{"compound": "Mg3HgZn3S7", "space_group": "#160", "method": "PET-OMat-S (machine-learned potential)", "elastic constant C44 [GPa]": 19.31, "Poisson's ratio (Hill average)": 0.327, "longitudinal speed of sound in a polycrystal [km/s]": 4.916, "transverse speed of sound in a polycrystal [km/s]": 2.495, "elastic Debye temperature [K]": 295.5}